Relaxed structures from a DFT study of interstitial H near the interface of Al2O3 on cation-terminated In0.5Ga0.5As(001)

They can include metastable forms and reference structures, such as a clean host or a free molecule. Learned potentials proposed many of the starting structures, and made any amorphous part.

A periodic cell (Al58As48Ga28H3In28O98, charge +1), relaxed in r2SCAN:
263
Lattice="11.849 0 0 0 11.7451 0 0.4268 0.5867 31.418" pbc="T T T"
In 0.479 0.113 0.048
In 6.549 5.629 0.008
Ga 9.114 3.135 0.094
O 7.895 10.599 0.128
Ga 2.673 3.308 0.228
In 11.453 6.608 0.266
In 6.152 0.068 0.447
Ga 8.995 9.281 0.842
Ga 2.931 9.172 0.855
As 4.404 4.745 1.501
As 7.669 1.815 1.654
As 10.279 4.716 1.656
As 7.557 7.471 1.739
As 1.701 1.666 1.82
As 1.57 7.47 1.827
As 10.57 10.787 1.877
As 4.446 10.636 2.001
In 0.073 3.224 3.103
In 5.946 3.279 3.058
Ga 9.046 0.374 3.212
Ga 3.138 6.087 3.171
Ga 8.911 6.082 3.232
In 6.027 8.971 3.268
In 0.108 9.124 3.301
Ga 3.031 0.352 3.384
As 1.723 4.638 4.615
As 7.666 10.547 4.614
As 4.489 1.808 4.704
As 10.335 1.848 4.705
As 7.547 4.636 4.681
As 4.362 7.601 4.72
As 10.326 7.583 4.666
As 1.711 10.552 4.787
In 6.071 0.263 6.106
In 11.914 0.319 6.146
Ga 3.061 3.218 6.136
In 0.144 6.142 6.083
In 6.011 6.152 6.146
Ga 8.993 9.089 6.114
Ga 8.946 3.238 6.164
Ga 3.056 9.085 6.21
As 7.617 1.741 7.638
As 1.696 1.761 7.619
As 4.411 4.684 7.614
As 10.374 4.696 7.577
As 1.685 7.606 7.641
As 7.616 7.642 7.603
As 4.442 10.583 7.611
As 10.334 10.56 7.607
Ga 9.039 6.181 9.012
Ga 3.055 0.283 9.069
Ga 8.987 0.275 9.085
In 5.987 3.207 9.073
In 11.931 3.218 9.079
Ga 3.054 6.121 9.066
In 6.024 9.124 9.069
In 11.92 9.09 9.076
As 7.695 4.666 10.471
As 4.412 7.612 10.537
As 1.676 10.559 10.535
As 4.407 1.745 10.562
As 10.356 1.732 10.567
As 1.657 4.722 10.553
As 10.349 7.609 10.57
As 7.626 10.56 10.569
In 6.408 6.479 11.764
Ga 2.942 3.168 11.947
In 6.055 0.319 12.024
Ga 9.028 3.243 12.019
Ga 3.014 9.073 11.985
Ga 9.007 9.101 12.022
In 11.937 0.252 12.053
In 11.941 6.167 12.085
H 4.96 5.448 12.757
As 4.398 10.537 13.36
As 1.619 1.809 13.497
As 7.639 1.835 13.476
As 10.33 10.521 13.511
As 10.373 4.663 13.554
As 1.658 7.676 13.553
As 7.715 7.673 13.634
As 4.188 4.492 13.664
Ga 3.071 0.292 14.756
Ga 8.987 0.316 14.896
In 5.961 9.176 14.919
Ga 2.958 6.177 15.022
In 6.031 3.179 15.062
In 11.916 3.226 15.131
Ga 9.051 6.075 15.089
In 11.807 9.023 15.087
As 1.616 10.725 16.219
As 4.495 1.485 16.343
As 7.453 10.797 16.311
As 4.496 7.575 16.394
As 10.368 1.582 16.512
As 1.722 4.725 16.541
As 7.668 4.577 16.55
As 10.382 7.469 16.699
Ga 2.903 9.075 17.422
Ga 8.754 9.146 17.503
Ga 3.072 2.928 17.647
In 6.419 6.467 17.818
In 0.436 0.493 18.044
Ga 8.895 2.825 18.027
O 1.525 8.027 18.154
In 6.089 0.414 18.311
In 0.479 6.222 18.362
O 7.374 8.196 18.389
O 1.623 2.141 18.589
O 7.864 1.509 18.933
O 4.352 3.35 18.94
H 9.66 3.732 19.024
O 2.826 10.045 19.092
O 8.758 10.193 19.12
O 3.383 6.037 19.509
O 4.336 0.722 19.595
Al 1.367 9.013 19.596
O 5.744 10.281 19.674
O 0.745 4.637 19.784
Al 4.592 4.853 19.794
O 6.085 5.845 19.796
Al 7.237 9.322 19.772
O 11.512 9.347 19.832
O 11.682 11.775 19.966
Al 1.167 2.967 20.085
Al 10.208 10.66 20.136
Al 4.055 10.809 20.155
O 11.802 6.964 20.474
Al 4.396 2.26 20.587
Al 8.035 1.485 20.76
O 11.479 2.514 20.817
O 6.296 2.213 20.897
O 2.282 8.329 20.945
Al 3.12 6.825 21
O 9.598 0.502 21.119
O 2.624 2.94 21.089
O 7.216 8.226 21.196
Al 0.482 5.523 21.273
Al 11.024 8.354 21.34
O 4.776 4.034 21.376
Al 6.224 6.727 21.37
O 9.606 9.551 21.407
O 8.588 3.108 21.503
Al 11.445 0.865 21.653
O 3.217 10.623 21.799
Al 6.733 3.698 21.916
O 7.366 11.929 21.919
Al 10.316 3.298 21.95
O 2.151 5.673 21.998
O 4.575 6.937 21.985
O 4.329 1.197 22.17
O 10.979 4.919 22.247
O 1.278 0.931 22.388
Al 3.093 4.087 22.442
O 6.95 5.447 22.363
O 9.921 7.402 22.471
Al 8.518 8.562 22.499
O 0.362 9.061 22.519
Al 2.181 9.253 22.472
Al 6.007 1.088 22.618
Al 9.001 11.499 22.814
Al 2.897 12.105 22.826
O 10.885 11.444 23.033
O 11.037 2.31 23.24
O 6.54 2.699 23.361
Al 10.296 6.044 23.503
O 1.628 3.752 23.605
O 2.908 8.103 23.634
O 4.187 4.75 23.7
O 8.576 9.97 23.672
Al 1.076 2.062 23.798
Al 3.833 6.561 23.812
O 7.631 7.692 23.83
Al 11.832 10.229 23.82
O 8.854 1.177 23.95
Al 7.28 5.997 24.055
O 1.82 10.339 24.065
O 8.967 5.181 24.242
O 6.191 0.46 24.378
O 2.825 1.29 24.36
O 11.783 6.367 24.438
Al 7.348 1.781 24.611
Al 1.209 5.112 24.731
O 5.32 6.811 24.725
Al 10.337 1.674 24.898
Al 8.2 8.94 25.098
Al 2.43 8.985 25.099
O 12.117 1.448 25.233
Al 5.065 4.629 25.243
O 11.045 9.553 25.236
O 6.821 4.777 25.252
O 2.659 5.944 25.252
O 6.38 9.541 25.39
O 9.5 7.559 25.548
Al 8.56 4.139 25.708
Al 11.432 7.771 25.706
O 10.262 3.354 25.774
Al 3.717 1.451 25.887
Al 5.424 8.156 25.893
Al 6.099 11.219 25.853
O 4.656 3.01 25.968
O 7.852 2.519 26.078
O 1.272 8.315 26.214
O 3.756 8.752 26.216
O 9.771 0.492 26.267
O 1.062 4.3 26.309
O 4.592 11.791 26.542
O 8.615 9.693 26.697
Al 10.308 10.502 26.7
Al 0.762 1.043 26.843
O 4.56 5.348 26.901
Al 2.647 5.1 27.022
O 11.166 6.562 27.049
O 2.417 1.483 27.126
Al 11.442 3.662 27.086
Al 9.401 6.644 27.053
O 6.598 7.464 27.079
O 12.118 11.169 27.061
O 6.967 12.045 27.203
O 8.753 5.031 27.256
Al 8.482 1.264 27.364
Al 2.624 8.09 27.597
Al 4.886 3.653 27.739
O 11.572 2.066 27.869
O 1.944 6.447 27.983
Al 7.651 8.826 28.035
Al 5.625 6.322 28.123
O 3.131 3.803 28.211
O 10.84 9.444 28.211
Al 12.132 6.2 28.446
O 4.19 7.551 28.405
O 6.076 9.704 28.439
Al 5.435 12.093 28.354
O 4.939 2.082 28.472
O 8.841 2.651 28.545
O 6.297 4.603 28.475
O 8.885 7.453 28.466
Al 12.228 10.41 28.62
Al 8.043 4.206 28.719
O 11.768 4.49 28.685
O 1.977 9.517 28.689
Al 3.106 1.946 28.758
O 9.253 12.032 28.811
O 3.731 11.894 29.148
Al 10.561 1.416 29.22
Al 5.212 8.558 29.429
Al 10.01 8.466 29.459
O 8.452 9.486 29.527
O 6.208 7.107 29.741
O 11.452 7.176 29.679
O 11.761 11.771 29.716
Al 3.04 10.465 29.761
Al 8.091 11.146 29.784
O 6.536 12.018 29.83
O 1.744 2.13 29.921
Al 0.654 3.532 30.015
O 8.347 4.743 30.433
O 10.909 2.674 30.571
O 4.196 9.373 30.585
H 4.153 3.255 30.687
O 1.501 4.649 31.067
O 10.479 8.81 31.18
O 2.151 10.774 31.248

A periodic cell (Al58As48Ga28H3In28O98, charge +1), relaxed in r2SCAN:
263
Lattice="11.849 0 0 0 11.7451 0 0.4268 0.5867 31.418" pbc="T T T"
In 0.474 0.12 0.046
In 6.54 5.632 0.007
Ga 9.107 3.141 0.094
O 7.892 10.606 0.13
Ga 2.671 3.32 0.226
In 11.453 6.598 0.264
In 6.145 0.068 0.451
Ga 2.918 9.173 0.847
Ga 8.991 9.281 0.837
As 4.4 4.744 1.5
As 7.665 1.815 1.648
As 10.271 4.714 1.655
As 7.551 7.47 1.729
As 1.7 1.669 1.81
As 1.565 7.465 1.816
As 10.566 10.786 1.871
As 4.437 10.63 1.995
In 0.064 3.214 3.098
In 5.938 3.269 3.055
Ga 9.037 0.368 3.204
Ga 3.124 6.082 3.165
Ga 8.895 6.076 3.225
In 6.017 8.961 3.26
In 0.098 9.114 3.29
Ga 3.023 0.351 3.376
As 1.713 4.628 4.606
As 7.657 10.537 4.601
As 4.483 1.798 4.699
As 10.326 1.837 4.696
As 7.536 4.625 4.674
As 4.349 7.592 4.708
As 10.314 7.572 4.651
As 1.703 10.543 4.768
In 6.059 0.241 6.101
In 11.899 0.296 6.128
Ga 3.058 3.213 6.128
In 0.114 6.115 6.068
In 5.977 6.124 6.135
Ga 8.979 9.072 6.1
Ga 8.934 3.221 6.157
Ga 3.05 9.084 6.196
As 1.698 1.73 7.59
As 7.608 1.719 7.622
As 4.396 4.662 7.627
As 10.351 4.678 7.579
As 1.666 7.589 7.598
As 7.584 7.626 7.567
As 10.321 10.54 7.595
As 4.442 10.556 7.61
In 11.921 3.163 9.04
Ga 3.039 6.149 9.045
Ga 8.958 6.15 8.986
In 11.934 9.077 9.044
Ga 3.063 0.272 9.057
Ga 8.974 0.254 9.075
In 6.003 3.189 9.08
In 6.01 9.076 9.078
As 1.681 4.662 10.515
As 7.651 4.676 10.494
As 4.43 7.553 10.528
As 10.267 7.641 10.497
As 1.679 10.542 10.51
As 7.603 10.542 10.547
As 4.403 1.734 10.559
As 10.35 1.706 10.557
In 11.586 5.833 11.763
Ga 3.083 9.075 11.902
In 11.948 0.231 12.034
In 6.051 0.302 12.019
Ga 3.029 3.203 12.007
Ga 8.959 3.187 11.99
In 6.093 6.135 11.995
Ga 8.913 9.062 12.032
H 1.279 6.658 12.835
As 4.505 4.627 13.413
As 4.412 10.5 13.358
As 1.655 1.777 13.479
As 7.638 1.783 13.495
As 7.611 7.595 13.548
As 10.322 10.48 13.457
As 10.276 4.6 13.602
As 1.861 7.786 13.694
Ga 3.047 11.953 14.764
Ga 3.296 6.129 14.911
In 5.992 9.147 14.926
Ga 9.017 12.015 14.892
In 5.982 3.16 15.023
In 11.86 3.1 15.087
Ga 9.005 6.172 15.086
In 11.668 8.952 15.108
As 2.029 4.446 16.202
As 1.581 10.604 16.201
As 4.584 1.327 16.31
As 7.498 10.755 16.314
As 7.681 4.525 16.503
As 4.529 7.577 16.471
As 10.403 1.491 16.563
As 10.397 7.372 16.748
Ga 2.886 9.066 17.542
Ga 8.809 9.1 17.489
Ga 3.192 2.715 17.629
In 6.513 6.439 17.787
Ga 8.916 2.812 18.006
In 0.544 0.375 18.097
In 1.61 5.812 18.24
O 1.52 7.874 18.201
In 6.162 0.353 18.32
O 7.421 8.171 18.408
O 1.658 2.123 18.589
O 7.882 1.51 18.941
O 4.359 3.371 18.931
H 9.67 3.713 19.015
O 3.001 10.083 19.019
O 8.758 10.199 19.117
O 3.364 6.031 19.528
O 4.401 0.758 19.604
Al 0.965 8.447 19.744
O 5.821 10.322 19.697
O 0.81 4.669 19.796
Al 4.638 4.849 19.795
O 6.072 5.888 19.785
Al 7.272 9.323 19.762
O 11.309 9.298 19.832
O 11.695 11.741 20.003
Al 1.204 2.962 20.085
Al 10.162 10.707 20.14
Al 4.102 10.826 20.132
Al 4.438 2.276 20.599
O 11.936 7.13 20.671
Al 8.052 1.518 20.762
O 11.51 2.541 20.808
O 6.326 2.265 20.909
O 2.329 8.374 20.895
O 9.617 0.56 21.116
O 2.653 2.953 21.09
Al 3.159 6.875 21.055
O 7.229 8.249 21.208
Al 0.506 5.574 21.273
O 4.785 4.07 21.378
Al 6.257 6.745 21.364
O 8.611 3.147 21.508
Al 10.924 8.46 21.462
O 9.538 9.7 21.516
Al 11.46 0.883 21.65
O 3.262 10.665 21.796
Al 10.34 3.329 21.935
Al 6.79 3.72 21.936
O 7.383 11.961 21.919
O 2.187 5.693 21.992
O 4.617 6.959 21.983
O 4.355 1.247 22.186
O 10.969 4.978 22.198
O 1.293 0.958 22.386
Al 3.115 4.1 22.446
O 6.975 5.475 22.367
Al 2.195 9.316 22.422
O 9.858 7.464 22.499
O 0.365 9.167 22.503
Al 6.031 1.115 22.63
Al 8.446 8.631 22.555
Al 9.016 11.496 22.805
Al 2.921 12.14 22.819
O 10.894 11.503 23.065
O 11.057 2.362 23.237
O 6.564 2.727 23.377
Al 10.286 6.077 23.489
O 1.632 3.786 23.594
O 2.898 8.122 23.587
O 4.195 4.77 23.71
O 8.538 10.018 23.74
Al 1.087 2.091 23.795
Al 3.824 6.578 23.84
Al 11.866 10.305 23.847
O 8.868 1.2 23.937
O 7.601 7.728 23.868
Al 7.274 6.028 24.07
O 1.851 10.378 24.061
O 8.969 5.215 24.242
O 6.202 0.483 24.383
O 2.834 1.328 24.355
O 11.776 6.397 24.414
Al 7.371 1.794 24.617
Al 1.202 5.14 24.726
O 5.316 6.835 24.733
Al 10.347 1.689 24.882
Al 2.435 8.999 25.067
Al 8.187 8.967 25.143
O 12.126 1.461 25.225
Al 5.078 4.629 25.245
O 2.649 5.979 25.243
O 11.052 9.586 25.23
O 6.83 4.798 25.258
O 6.374 9.566 25.421
O 9.5 7.592 25.559
Al 8.572 4.158 25.706
Al 11.429 7.803 25.701
O 10.271 3.375 25.763
Al 3.718 1.469 25.889
Al 5.425 8.175 25.906
Al 6.099 11.246 25.859
O 4.665 3.02 25.971
O 7.862 2.54 26.082
O 1.275 8.336 26.188
O 3.753 8.769 26.192
O 9.774 0.513 26.262
O 1.066 4.322 26.299
O 4.592 11.811 26.546
O 8.619 9.717 26.728
Al 10.309 10.525 26.705
Al 0.763 1.063 26.84
O 4.559 5.361 26.892
Al 2.65 5.118 27.02
O 11.174 6.581 27.037
O 2.418 1.502 27.125
Al 11.445 3.681 27.08
Al 9.409 6.662 27.056
O 6.613 7.475 27.076
O 12.118 11.189 27.059
O 6.966 12.071 27.206
O 8.765 5.047 27.255
Al 8.487 1.28 27.364
Al 2.625 8.114 27.576
Al 4.886 3.669 27.741
O 11.571 2.086 27.862
O 1.947 6.471 27.97
Al 5.632 6.334 28.114
Al 7.659 8.836 28.055
O 3.131 3.823 28.207
O 10.85 9.455 28.209
Al 12.138 6.218 28.438
O 4.199 7.573 28.375
Al 5.437 12.118 28.36
O 4.937 2.102 28.48
O 8.853 2.665 28.544
O 6.303 4.615 28.461
O 8.893 7.464 28.474
O 6.088 9.71 28.453
Al 12.233 10.429 28.617
Al 8.049 4.219 28.715
O 11.775 4.508 28.676
O 1.982 9.536 28.672
Al 3.103 1.963 28.761
O 9.254 12.044 28.807
O 3.732 11.911 29.15
Al 10.558 1.436 29.215
Al 5.209 8.564 29.426
Al 10.023 8.478 29.464
O 8.465 9.498 29.54
O 6.198 7.11 29.737
O 11.46 7.189 29.673
O 11.76 11.79 29.709
Al 3.041 10.478 29.754
Al 8.094 11.159 29.786
O 6.54 12.033 29.829
O 1.738 2.146 29.915
Al 0.651 3.548 30.014
O 8.342 4.751 30.43
O 10.907 2.691 30.566
O 4.187 9.376 30.577
H 4.141 3.268 30.674
O 1.498 4.667 31.064
O 10.486 8.811 31.185
O 2.143 10.777 31.237

A periodic cell (Al58As48Ga28H3In28O98, net moment 1 μB), relaxed in r2SCAN:
263
Lattice="11.849 0 0 0 11.7451 0 0.4268 0.5867 31.418" pbc="T T T"
In 6.546 5.634 0.018
In 0.474 0.118 0.058
Ga 9.114 3.142 0.101
O 7.888 10.599 0.132
Ga 2.679 3.317 0.239
In 11.444 6.615 0.274
In 6.146 0.074 0.449
Ga 2.926 9.186 0.858
Ga 8.991 9.284 0.85
As 4.397 4.757 1.504
As 7.661 1.825 1.648
As 10.27 4.725 1.659
As 7.547 7.479 1.742
As 1.693 1.679 1.822
As 1.559 7.488 1.821
As 10.563 10.793 1.879
As 4.437 10.65 2.003
In 0.067 3.236 3.114
In 5.939 3.285 3.066
Ga 9.035 0.385 3.21
Ga 3.117 6.106 3.167
Ga 8.898 6.09 3.241
In 6.015 8.981 3.274
In 0.098 9.133 3.313
Ga 3.021 0.369 3.392
As 1.703 4.671 4.611
As 7.651 10.565 4.605
As 4.478 1.824 4.708
As 10.319 1.861 4.698
As 7.532 4.646 4.684
As 4.337 7.615 4.71
As 10.309 7.593 4.668
As 1.698 10.569 4.788
In 6.056 0.268 6.117
In 11.897 0.337 6.148
Ga 3.055 3.264 6.126
In 0.109 6.149 6.107
In 5.973 6.156 6.143
Ga 8.968 9.103 6.112
Ga 8.937 3.247 6.172
Ga 3.042 9.104 6.218
As 1.676 1.82 7.577
As 7.603 1.753 7.634
As 4.398 4.696 7.635
As 10.333 4.709 7.601
As 1.665 7.621 7.636
As 7.567 7.661 7.572
As 4.437 10.585 7.616
As 10.313 10.574 7.595
Ga 3.051 0.358 9.006
Ga 8.938 6.189 9.011
Ga 8.97 0.286 9.086
In 6.008 3.233 9.101
In 11.925 3.242 9.093
Ga 3.039 6.161 9.085
In 5.999 9.102 9.102
In 11.898 9.106 9.073
As 1.65 10.672 10.434
As 4.404 1.761 10.548
As 7.615 4.738 10.534
As 10.276 7.617 10.501
As 10.339 1.752 10.56
As 1.674 4.721 10.567
As 4.408 7.602 10.564
As 7.604 10.566 10.56
Ga 3.003 9.191 11.825
In 6.04 0.326 12.024
Ga 3.036 3.232 11.999
Ga 8.987 3.266 11.994
In 11.853 6.155 11.985
Ga 8.949 9.066 12.007
In 11.928 0.28 12.052
In 6.039 6.168 12.08
As 1.337 8.027 13.194
As 4.394 10.511 13.348
As 1.66 1.82 13.479
As 7.635 1.837 13.473
As 4.471 4.605 13.49
As 10.374 4.657 13.547
As 10.271 10.545 13.473
As 7.663 7.603 13.569
H 2.324 6.998 14.148
Ga 3.081 0.277 14.743
Ga 8.969 0.327 14.873
In 5.987 9.132 14.895
In 6.002 3.169 15.025
In 11.948 3.214 15.107
Ga 3.235 5.942 15.119
Ga 9.03 6.081 15.06
In 11.726 9.105 15.085
As 1.636 10.695 16.217
As 4.515 1.449 16.34
As 7.468 10.769 16.3
As 4.57 7.552 16.45
As 10.382 1.573 16.494
As 7.678 4.539 16.53
As 1.789 4.636 16.563
As 10.404 7.448 16.676
Ga 2.927 9.034 17.417
Ga 8.785 9.132 17.501
Ga 3.09 2.851 17.669
In 6.496 6.44 17.833
In 0.435 0.468 18.031
Ga 8.908 2.817 18.012
O 1.547 7.997 18.157
In 6.112 0.383 18.289
In 0.527 6.179 18.328
O 7.449 8.163 18.424
O 1.649 2.071 18.634
O 7.875 1.5 18.933
O 4.367 3.317 18.958
H 9.675 3.703 19.029
O 2.844 10.018 19.089
O 8.777 10.197 19.118
O 3.398 6.014 19.516
O 4.365 0.697 19.606
Al 1.383 8.989 19.59
O 5.762 10.247 19.68
O 0.764 4.61 19.784
Al 4.611 4.832 19.79
O 6.105 5.822 19.809
Al 7.266 9.309 19.777
O 11.53 9.331 19.833
O 11.689 11.756 19.968
Al 1.184 2.939 20.095
Al 10.222 10.644 20.132
Al 4.074 10.783 20.148
O 11.821 6.948 20.474
Al 4.413 2.24 20.586
Al 8.048 1.476 20.754
O 11.493 2.496 20.829
O 6.31 2.201 20.909
O 2.295 8.314 20.949
Al 3.135 6.81 20.999
O 9.609 0.492 21.125
O 2.639 2.924 21.104
O 7.229 8.214 21.208
Al 0.499 5.506 21.262
Al 11.041 8.335 21.335
O 4.792 4.024 21.382
Al 6.236 6.715 21.372
O 9.621 9.533 21.405
O 8.601 3.098 21.508
Al 11.457 0.843 21.643
O 3.228 10.613 21.8
Al 6.743 3.69 21.917
O 7.38 11.921 21.924
Al 10.329 3.283 21.951
O 2.165 5.661 22.002
O 4.587 6.93 21.991
O 4.343 1.19 22.179
O 10.997 4.904 22.244
O 1.284 0.918 22.392
Al 3.111 4.075 22.444
O 6.965 5.439 22.37
O 9.933 7.388 22.474
Al 8.532 8.551 22.501
O 0.371 9.048 22.522
Al 2.19 9.244 22.47
Al 6.023 1.086 22.615
Al 9.012 11.494 22.815
Al 2.909 12.099 22.822
O 10.895 11.437 23.036
O 11.047 2.311 23.255
O 6.554 2.696 23.367
Al 10.316 6.027 23.496
O 1.642 3.743 23.612
O 2.915 8.096 23.637
O 4.197 4.747 23.703
O 8.588 9.961 23.672
Al 1.081 2.054 23.798
Al 3.841 6.555 23.806
O 7.64 7.685 23.837
Al 11.84 10.218 23.819
O 8.866 1.168 23.957
Al 7.307 5.987 24.054
O 1.826 10.329 24.068
O 8.986 5.173 24.246
O 6.204 0.456 24.38
O 2.833 1.283 24.36
O 11.791 6.357 24.443
Al 7.36 1.776 24.613
Al 1.22 5.102 24.733
O 5.317 6.804 24.736
Al 10.348 1.671 24.903
Al 8.207 8.935 25.1
Al 2.436 8.978 25.099
O 12.127 1.442 25.239
Al 5.075 4.645 25.248
O 11.054 9.548 25.24
O 6.835 4.78 25.258
O 2.667 5.936 25.257
O 6.384 9.538 25.391
O 9.506 7.558 25.557
Al 8.571 4.135 25.715
Al 11.437 7.764 25.708
O 10.27 3.35 25.784
Al 3.725 1.456 25.886
Al 5.427 8.153 25.895
Al 6.106 11.217 25.854
O 4.662 3.019 25.969
O 7.86 2.516 26.081
O 1.278 8.308 26.215
O 3.76 8.752 26.22
O 1.069 4.297 26.314
O 9.78 12.235 26.274
O 4.6 11.794 26.541
O 8.619 9.694 26.697
Al 10.315 10.498 26.701
Al 0.771 1.041 26.848
O 4.567 5.353 26.91
Al 2.653 5.1 27.025
O 2.426 1.486 27.126
Al 11.45 3.66 27.092
Al 9.408 6.643 27.06
O 11.172 6.559 27.055
O 6.6 7.465 27.083
O 12.127 11.166 27.066
O 6.974 12.043 27.203
O 8.76 5.03 27.261
Al 8.489 1.263 27.369
Al 2.627 8.09 27.601
Al 4.892 3.655 27.74
O 11.577 2.064 27.872
O 1.947 6.446 27.988
Al 7.652 8.829 28.035
Al 5.629 6.325 28.131
O 3.138 3.805 28.214
O 10.842 9.446 28.214
O 4.191 7.553 28.412
O 6.075 9.706 28.436
Al 5.439 12.093 28.352
O 4.946 2.083 28.47
O 8.847 2.652 28.547
O 6.303 4.604 28.478
Al 12.137 6.2 28.455
O 8.887 7.456 28.468
Al 12.23 10.412 28.627
Al 8.049 4.208 28.725
O 11.773 4.49 28.689
O 1.979 9.518 28.692
Al 3.111 1.949 28.761
O 9.255 12.035 28.818
O 3.735 11.896 29.144
Al 10.564 1.419 29.226
Al 5.213 8.562 29.433
Al 10.009 8.47 29.463
O 8.45 9.491 29.524
O 6.211 7.113 29.744
O 11.452 7.18 29.681
O 11.761 11.773 29.72
Al 3.042 10.47 29.761
Al 8.092 11.15 29.79
O 6.537 12.02 29.829
O 1.744 2.129 29.916
Al 0.659 3.533 30.022
O 8.351 4.749 30.434
O 10.912 2.677 30.574
O 4.198 9.38 30.587
H 4.146 3.249 30.691
O 1.508 4.655 31.063
O 10.473 8.816 31.181
O 2.15 10.784 31.242
